tetragonal SrNi2Ge2(1 0 0) (space group I4/mmm, tetragonal), 8.3 Å film; vdW-DF-C09 (remark: doubtful: it includes the strain energy of another functional's geometry); surface energy per unit area 1.4 J m⁻²
hexagonal SiC(10-10) (space group P63/mmc, hexagonal), 9.9 Å film; DFT-PBE (remark: doubtful: it includes the strain energy of another functional's geometry); surface energy per unit area 3.0 J m⁻²; vs measured: SiC (phase not stated): mean surface energy = 2.8 J/m² (ceramic)
MgZnO2 (space group Pmmn), (010) surface, 4.2 Å film; MACE-MPA-0 (machine-learned potential); surface energy per unit area 0.7 J m⁻²
L10 FePd(1 1 0), 3.8 Å film; MEAM (force field); surface energy per unit area 2.0 J m⁻²
γ-MoC(11-20), 7.3 Å film; DFT-PBEsol (remark: doubtful: it includes the strain energy of another functional's geometry); surface energy per unit area 3.7 J m⁻²
rhombohedral CdInAlO4(11-20) (space group R3m, rhombohedral), 5.0 Å film; PBE+D3 (remark: doubtful: it includes the strain energy of another functional's geometry); surface energy per unit area 1.2 J m⁻²
monoclinic WGeSi(0 1 0) (space group Cm, monoclinic), 4.6 Å film; MACE-MPA-0 (machine-learned potential); surface energy per unit area 1.5 J m⁻²
InGaSb2 (space group P3m1), (11-20) surface, 6.7 Å film; PET-OMat-S (machine-learned potential); surface energy per unit area 0.3 J m⁻²
rhombohedral CoAl(10-10) (space group R-3m, rhombohedral), 5.4 Å film; DFT-PBEsol; surface energy per unit area 2.0 J m⁻²
L21 ScCu2In(1 1 0), 4.5 Å film; DFT-PBEsol; surface energy per unit area 1.5 J m⁻²
cubic RuTe2(0 0 1) (space group Pa-3, cubic), 6.4 Å film; SevenNet-0 (machine-learned potential); surface energy per unit area 0.6 J m⁻²
B1 LaSe(0 0 1), 12.2 Å film; DFT-PBE; surface energy per unit area 0.5 J m⁻²
rhombohedral Cd5SSe2Te2(11-20) (space group R3m, rhombohedral), 8.9 Å film; Stillinger-Weber (force field); surface energy per unit area 0.7 J m⁻²
AlN(10-10), 8.1 Å film; DFT-PBEsol; surface energy per unit area 2.3 J m⁻²
ZrPtSi (space group Pnma), (010) surface, 7.8 Å film; DFT-PBE; surface energy per unit area 2.2 J m⁻²
trigonal CoCu(10-10) (space group P-3m1, trigonal), 6.5 Å film; RPBE (remark: doubtful: it includes the strain energy of another functional's geometry); surface energy per unit area 1.9 J m⁻²
tetragonal LuBa2Cu3O6(1 0 1) (space group P4/mmm, tetragonal), 3.6 Å film; DFT-PBEsol; surface energy per unit area 0.9 J m⁻²
WMoGeSi3 (space group Amm2), (010) surface, 6.9 Å film; DFT (r2SCAN); surface energy per unit area 2.2 J m⁻²
B20 MnSi(0 0 1), 6.7 Å film; DFT-PBE (remark: doubtful: it includes the strain energy of another functional's geometry); surface energy per unit area 2.1 J m⁻²
monoclinic Li2LuBiS4(0 1 0) (space group C2/m, monoclinic), 7.7 Å film; DFT-PBEsol; surface energy per unit area 0.7 J m⁻²
monoclinic MoP4(0 0 1) (space group C2/c, monoclinic), 11.0 Å film; DFT-PBE; surface energy per unit area 1.0 J m⁻²
monoclinic W2MoSi6(1 0 0) (space group C2/m, monoclinic), 17.6 Å film; DFT-PBE (remark: doubtful: it includes the strain energy of another functional's geometry); surface energy per unit area 2.4 J m⁻²
tetragonal GeSiO4(1 1 0) (space group I41md, tetragonal), 8.7 Å film; DFT-PBE; surface energy per unit area 0.8 J m⁻²
epsilon-Ag3Sn(1 0 0) (space group Pmmn, orthorhombic), 9.8 Å film; PET-OMat-S (machine-learned potential); surface energy per unit area 0.5 J m⁻²